Simulation summary

Compound  Space group  Theory  Result
LaAu<sub>2</sub>S<sub>4</sub>O<sub>16</sub>  C2/m  DFT-r2SCAN  C<sub>46</sub> 6.8 GPa
Pd<sub>2</sub>Rh<sub>4</sub>Sc<sub>2</sub>B  I4/mmm  DFT-r2SCAN  worst-axis ρ<sub>0λ</sub> 13.4 ×10⁻¹⁶ Ω m²; degree of spin polarization of the current -22 %
C<sub>8</sub>H<sub>12</sub>FN<sub>7</sub>O<sub>3</sub>  P-1  r²SCAN+rVV10  hole effective mass at 9° from the normal to the ab plane 8.3 mₑ; hole mass 5° off [110] 16 mₑ; hole mass 8° off [1−10] 28 mₑ
LaBeThN3  P21/m  DFT-r2SCAN  Be–N nearest-neighbor distance 1.66 Å; Th–N nearest-neighbor distance 2.40 Å; La–N nearest-neighbor distance 2.53 Å